Simulation summary

Task: estimate the PBEsol+DMFT result for the (110) face of TiVRuSn (space group F-43m) (t_film = 6.7 Å).
Answer: largest long-lived d-shell local moment in the paramagnetic state 2.851 Bohr magnetons and maximum equal-time d-shell moment 3.167 Bohr magnetons

Task: estimate the BEEF-vdW result for the (100) face of Ca8Ga2Si (space group C2/m) (t_film = 8.5 Å).
Answer: DOS within ~0.2 eV of EF 0.987 states/eV per atom

Task: estimate the r²SCAN+rVV10 result for Ta8In2SnPbC4 (space group Imm2) (remark: doubtful: it includes the strain energy of another functional's geometry).
Answer: formation energy -0.40 eV per atom

Task: estimate the DFT (PBEsol) result for C substituting for B (site 3 of 3) in GdB4 (space group P4/mbm) (1 in 32).
Answer: a-axis lattice constant 7.063 Å, c 4.014 Å, average bond length at the dopant site (5 nearest neighbors) 1.708 Å and lattice volume change on a per-atom basis -0.724 %

Task: estimate the HSE06 hybrid DFT result for the (001) face of PdNi4S8 (space group F-43m) (t_film = 14.2 Å).
Answer: computed band gap Eg 0.00 eV

Task: estimate the SG4 result for the (001) surface of LaNiCu2 (space group P-1) (18.0 Å film) (remark: doubtful: it includes the strain energy of another functional's geometry).
Answer: surface energy per unit area 1.38 J/m²

Task: estimate the r2SCAN meta-GGA result for MoBiF6 (space group R-3).
Answer: magnetization M 0.38 μB per atom

Q: What does HSE06 hybrid DFT give for a substitutional Mo impurity at the Zr site (MoZr) in LaZrN2 (space group R-3m) (sublattice concentration 1/7)?
A: The DOS within ~0.4 eV of EF is 0.224 states/eV per atom.

Q: What does r²SCAN+rVV10 give for a neutral Si-on-Co antisite (SiCo) in FeCoHfSi2 (space group I-4m2) (25-atom simulation cell, with respect to the elemental phases)?
A: The formation energy is 1.80 eV.

Q: What does DFT (PBEsol) give for the (001) face of Hf2Zn3 (space group Cmcm) (t_film = 6.3 Å)?
A: The WF is 4.39 eV.

Q: What does HSE06 hybrid DFT give for the (100) face of Cd4HgSeTe4 (space group Imm2) (t_film = 9.1 Å)?
A: The computed band gap Eg is 1.96 eV.

Q: What does MVS give for the neutral Cl vacancy (VCl) (site 2 of 2) in orthorhombic CsPbCl3 (space group Pnma) (40-atom simulation cell)?
A: The computed largest spacing between adjacent energy levels near the Fermi level is 1.897 eV and the computed E_LUMO − E_HOMO is 0.000 eV.